Computed values

β-trisilicon tetranitride, complex formed by a Si monovacancy and O at an interstitial site (V_Si–O_i), charge -3, spin 1/2, about Cs symmetry, nucleus: N with 2 Si at 1.61 to 1.62 Å, 3.65 Å from the atom with the most spin by DFT-HSE06 => ¹⁴N isotropic hyperfine coupling constant 5.72 MHz, nitrogen-14 anisotropic hyperfine parameter (A∥ − a)/2 0.90 MHz, quadrupolar coupling constant CQ for nitrogen-14 1.16 MHz, ηQ 0.11, spin density integrated over the atom's Voronoi cell 0.017 electrons, s-orbital spin population in the atom's PAW sphere 0.002 electrons
sinoite (disilicon dinitride oxide), Ge incorporated on the Si sublattice (GeSi), charge -1, spin 1/2, about C1 symmetry, nucleus: N with 2 Si at 1.70 Å and 1 Ge at 1.93 Å, 1.93 Å from the atom with the most spin by DD-PBE0 on HSE06 geometries (remark: this charge is never the stable one) => ¹⁴N isotropic hyperfine coupling constant 11.6 MHz, nitrogen-14 anisotropic hyperfine parameter (A∥ − a)/2 0.95 MHz, quadrupolar coupling constant CQ for nitrogen-14 -2.48 MHz, spin density integrated over the atom's Voronoi cell 0.020 electrons